DFT results

Compound & Space group & Method & Remark & ΔE$_{f}$ [eV/atom] \\
\hline
La4C4S3O & Cm & r2SCAN & - & -1.5 \\
RaPbTeO$_{6}$ & P312 & r2SCAN & - & -1.6 \\
TiIrSi2 & Pmc21 & MS2 & - & -0.4 \\
ZnAlPTe & R3m & OFR2 & - & -0.5 \\
La2CoSn & R3m & BEEF-vdW & - & -0.3 \\
K$_{2}$LiScBr$_{6}$ & I4/m & r²SCAN+D3(BJ)-ATM & doubtful: it includes the strain energy of another functional's geometry & -2.1 \\
Ta$_{2}$WMo$_{2}$ & I4mm & r2SCAN & - & -0.2 \\
TaNb3Ni2 & Fmm2 & PBEsol & - & -0.2 \\
BeZn$_{3}$O$_{4}$ & I$\bar{4}$2m & r2SCAN & - & -1.9 \\
TaTiZn$_{4}$ & Pmmm & SOGGA & doubtful: it includes the strain energy of another functional's geometry & -0.1 \\
Ag$_{3}$In$_{2}$ & P$\bar{3}$m1 & r²SCAN+SOC & - & 0.0 \\
Cu2HgIn2S5 & Cm & LDA & doubtful: it includes the strain energy of another functional's geometry & -0.5 \\